Calculated properties

* W (space group Im-3m, #229), (100) equi-biaxial tensile straining with free Poisson relaxation perpendicular to the plane: DFT-r2SCAN distance between the W-W neighbours that the load stretches most (at 0% biaxial strain) 3.167 Å, distance between the W-W neighbours that the load stretches most (at 0.8% biaxial strain) 3.192 Å, distance between the W-W neighbours that the load stretches most (at 2% biaxial strain) 3.230 Å, distance between the W-W neighbours that the load stretches most (at 4% biaxial strain) 3.294 Å, distance between the W-W neighbours that the load stretches most (at 6% biaxial strain) 3.357 Å, distance between the W-W neighbours that the load stretches most (at 8% biaxial strain) 3.420 Å